First-principles data

## rearranged form of fluorinated monoclinic HfO2(-111), with F, then modified (O replaced by 2 F: 4.6 per nm²), recoil ejection of HfF4 from the surface, single trajectory, E_recoil = 4.253 eV, whole-group kick of HfF4 (shared ligands counted) outward along the normal, 2 Hf-F + 2 F-Hf anchoring bonds, Hf depth 1.26 Å below the highest atom, 1.31 nm² cell at 0 K
r2SCAN molecular dynamics results
remark: may be off, as the trajectory didn't conserve energy well
upward displacement of the HfF4 after 32.04 fs: 0.53 Å
upward displacement of the HfF4 after 71.04 fs: 1.03 Å
upward displacement of the HfF4 after 119.04 fs: 1.51 Å
upward displacement of the HfF4 after 185.04 fs: 2.02 Å
upward displacement of the HfF4 after 263.04 fs: 2.50 Å
upward displacement of the HfF4 after 359.03 fs: 3.01 Å